| compound | symmetry | system | theory | cubic forces at classical thermal displacements percent of harmonic | four phonon percent of heat carrying phonons scattering | tunnelling percent of conductivity |
|---|---|---|---|---|---|---|
| Ca2TeO5 | C2/c | at 300 K | DFT-r2SCAN | 14 | 6 | 10 |
| δ-Y2S3 | - | at 600 K | DFT-r2SCAN | 24 | 8 | 23 |